1. Al$_{3}$B$_{2}$N$_{5}$ in R3m, No. 160, neutral nitrogen-site vacancy (V$_{\mathrm{N}}$) (site 2 of 5), 40-atom cell, chemical potentials of the pure elements: rMS-RPBEl (remark: doubtful: it includes the strain energy of another functional's geometry) formation energy E$_{f}$ 3.93 eV
2. ZrS in P4/nmm, No. 129, titanium replacing zirconium (Ti$_{\mathrm{Zr}}$), 1 out of 16: r2SCAN cell parameter a 3.589 Å, cell length c 5.545 Å, average distance from the dopant site to its 6 nearest neighbors 2.619 Å, per-atom volume change ΔV/V$_{0}$ -0.756 %
3. La2Ni2Zn in Immm: PBEsol electronic density of states near the Fermi level (within about 0.2 eV) 0.827 states/eV per atom
4. V7Si in I4/mmm, (100) surface, 6.3 Å film: HSE06 theoretical E$_{gap}$ 0.00 eV